Task: estimate the transition-state theory on r2SCAN+rVV10 result for tetrakis(dimethylamido)titanium adsorbed on a full inhibitor layer of acetic acid (bound by AcOH + OH* → C2H3O2* + H2O; 3.4 per nm²) on amorphous SiO2 with 4.1 OH per nm² (1.45 nm² cell) (remark: not checked against measurements; one patch of a glass that a learned potential made; the slab has a lower form; with estimated vibrations).
Answer: activation energy for molecular desorption from the Arrhenius equation at 250 °C 0.62 eV, log10(ν$_{des}$ / s⁻¹) for desorption of the intact molecule at 250 °C 18.8, log10 of the molecular desorption rate constant in s⁻¹ at 150 °C 11.4 and log10 of the molecular desorption rate constant in s⁻¹ at 250 °C 12.9

Q: What does transition-state theory on r2SCAN+rVV10 give for bis(ethylbenzene)molybdenum adsorbed on a full inhibitor layer of (dimethylamino)trimethylsilane (bound by SiMe3(NMe2) → SiC5H14N* + ½ H2; 2.0 per nm²) on pristine W(110) (1.48 nm² supercell) (remark: not checked against measurements; a structure isn't fully relaxed; with estimated vibrations)?
A: The activation energy for molecular desorption from the Arrhenius equation at 250 °C is 0.66 eV, the log10(ν$_{des}$ / s⁻¹) for desorption of the intact molecule at 250 °C is 18.4, the log10 of the molecular desorption rate constant in s⁻¹ at 150 °C is 10.6, the log10 of the molecular desorption rate constant in s⁻¹ at 250 °C is 12.1 and the log10 of the molecular desorption rate constant in s⁻¹ at 350 °C is 13.1.